InAl$_{2}$B$_{2}$BiSb$_{4}$ (space group Imm2, no. 44) ([001], [100] shear strain component = +2.25%) was studied in DFT-PBEsol, where its density of states within about 0.2 eV of the Fermi level equals 0.127 states/eV per atom, its energy relative to the unstrained cell equals 1.521 meV/atom and its shear stress equals 0.853 GPa.
ZrTi$_{3}$O$_{8}$ (space group Pm, no. 6) (under uniaxial strain of -2.4% in the [010] direction) was studied in DFT-r2SCAN (remark: doubtful), where its mean electron mass equals 4.67 m_e.
Within DFT-PBEsol, TaMnIr$_{6}$ (space group P4/mmm, no. 123) (collinear up-up-down state) (remark: doubtful) is found to have an energy relative to the parallel start of 56.31 meV per Mn atom.
Within MACE-MPA-0 (machine-learned potential), Cd$_{4}$ZnSe$_{5}$ (space group I$\bar{4}$, no. 82) is found to have an energy of formation of -0.7 eV/atom.
Within DFT-r2SCAN, InGa$_{4}$P$_{2}$Bi$_{3}$ (space group Imm2, no. 44) is found to have a density of 6.483 g/cm³, a mean distance to the nearest neighbour of 2.534 Å, a lattice constant a of 4.250 Å, a lattice constant b of 21.79 Å, a lattice constant c of 5.990 Å and a mean distance from the Bi site to its 4 nearest neighbours of 2.766 Å.
Within DFT-HSE06, Cd$_{2}$Bi$_{2}$O$_{7}$ (space group C2/m, no. 12) is found to have a calculated smallest direct gap of 1.484 eV.
Within HSEsol, Ba$_{3}$Tb$_{2}$O$_{5}$Cl$_{2}$ (space group I4/mmm, no. 139) is found to have a largest spin moment on one atom of 5.854 μB.
Within DFT-r2SCAN, La$_{2}$AsBi (space group P4/mmm, no. 123) is found to have a volume of 33 Å³/atom.
Within DFT-PBEsol, NbRuMo4 (space group Cmmm) is found to have a volume of 15 Å³/atom.
Ba$_{5}$As$_{3}$ (space group P6$_{3}$/mcm, no. 193) (+1.5% isotropic strain within the (0001) plane) was studied in DFT-PBEsol, where its density of states within about 0.4 eV of the Fermi level equals 0.493 states/eV per atom, its energy relative to the unstrained cell equals 3.704 meV/atom and its mean in-plane stress, positive in tension equals 1.061 GPa.
Within CHGNet 0.3.0 (machine-learned potential), WMo$_{3}$VC$_{5}$ (space group Amm2, no. 38) (under uniaxial strain of -2% in the [001] direction) is found to have a volume of 10 Å³/atom.
Within DFT-HSE06, MgIn$_{2}$Se$_{2}$Te$_{2}$ (space group C2, no. 5) is found to have a mean electron mass of 0.18 m_e.